| crystal | symmetry | case | functional | result | experiment |
|---|---|---|---|---|---|
| LiMg2InTe4 | Cmc21 | - | r²SCAN+rVV10 | crystal density 4.28 g/cc; atomization energy per atom 3.12 eV per atom | - |
| LiMg2InS4 | I-4 | - | r²SCAN+rVV10 | crystal density 2.76 g/cc; atomization energy per atom 3.91 eV per atom | - |
| Nb5Ni4P4 | I4/m | - | r2SCAN | crystal density 7.90 g/cc; energy relative to the most stable decomposition products -49 meV/atom; atomization energy per atom 5.87 eV per atom; density of states at the Fermi level 0.41 per eV per atom | - |
| TlFeCl4 | P21/m | - | r²SCAN+U+rVV10 | crystal density 4.01 g/cc | - |
| FeScIrO6 | P312 | - | r²SCAN+U | crystal density 6.43 g/cc; energy relative to the most stable decomposition products 51 meV/atom | - |
| Ta2ZnB2 | I4/mmm | no spin | r2SCAN | crystal density 11.76 g/cc; atomization energy per atom 5.67 eV per atom; density of states at the Fermi level 0.72 per eV per atom | - |
| NaCu3Te2 | R-3m | - | r2SCAN | crystal density 6.29 g/cc; energy relative to the most stable decomposition products 55 meV/atom; atomization energy per atom 3.17 eV per atom | - |
| Zr2TiI6 | P-1 | - | r²SCAN+rVV10 | crystal density 5.43 g/cc; energy relative to the most stable decomposition products 77 meV/atom; atomization energy per atom 3.77 eV per atom | - |
| NaHf4S8 | F-43m | - | PBE | crystal density 5.40 g/cc; energy relative to the most stable decomposition products 29 meV/atom; atomization energy per atom 5.46 eV per atom; density of states at the Fermi level 0.30 per eV per atom | - |
| half-Heusler NbRhSn | - | - | r²SCAN+rVV10 | crystal density 8.99 g/cc; energy relative to the most stable decomposition products -148 meV/atom; atomization energy per atom 5.94 eV per atom | density = 9.06 g/cm³ (AgAsMg type, powder, X-ray density) |
| Rb2MnCl6 | Fm-3m | - | r²SCAN+U | crystal density 2.98 g/cc | - |
| Nb4Os2B3 | Pmma | - | r2SCAN | crystal density 11.34 g/cc; energy relative to the most stable decomposition products 101 meV/atom; atomization energy per atom 7.26 eV per atom; density of states at the Fermi level 0.32 per eV per atom | - |
| Li2MnOS | Pmma | - | r2SCAN | crystal density 3.18 g/cc; energy relative to the most stable decomposition products 12 meV/atom; atomization energy per atom 4.09 eV per atom | - |
| RbNbTeO6 | Imma | - | r2SCAN | crystal density 4.89 g/cc; energy relative to the most stable decomposition products -93 meV/atom; atomization energy per atom 5.00 eV per atom | - |
| Li2Be5H12 | C2 | - | PBE | crystal density 0.74 g/cc; energy relative to the most stable decomposition products 23 meV/atom; atomization energy per atom 2.71 eV per atom | - |
| NbCoBe4 | P6/mmm | - | r2SCAN | crystal density 5.21 g/cc; atomization energy per atom 4.56 eV per atom; density of states at the Fermi level 0.49 per eV per atom | - |